Calculated properties

According to PBE+D3(BJ), Mo2WTiS8 (space group P3m1, #156) has a D(E) averaged from about 0.4 eV below to about 0.4 eV above EF of 0.131 states/eV per atom.
At the DFT (PBE) level, ordered FeSn0.5Si0.5 (space group P-6m2, #187) shows a D(E) averaged from about 0.4 eV below to about 0.4 eV above EF of 0.923 states/eV per atom, a degree of spin polarisation around EF of -53.59 % and a largest local magnetic moment (spin contribution) of 1.278 μB.